DFT results

HSE06 run on GaN, complex of gallium-site aluminum and gallium-site manganese, charge -1, spin 5/2, about C1 symmetry, nucleus: Ga with 4 N at 1.90 to 1.96 Å, 3.18 Å from the atom with the most spin (remark: the isotropic part lacks core polarization) finished: Fermi contact term for ⁶⁹Ga = 8.62 MHz, ⁶⁹Ga anisotropic hyperfine parameter b (A∥ = a + 2b) = 0.55 MHz